First-principles data

When CoH6Y (No. 166) is calculated with DFT (r2SCAN) (remark: without LO-TO splitting), the highest zone-center phonon is 2051 cm-1.
When Al2AsBi5In4 (No. 156) is calculated with DFT (PBEsol) (remark: without LO-TO splitting), the highest zone-center phonon is 274 cm-1.